Computed values

With r²SCAN+rVV10, we obtain for ZrAuF6 (#2) a magnetic transition temperature (MFA) of 21 K, a Curie–Weiss temperature of -21 K, an energy width of the spin-wave spectrum of 11 meV, a maximum magnon propagation speed of 12 km s⁻¹ and a slowest spin-wave velocity vsw of 0.79 km s⁻¹.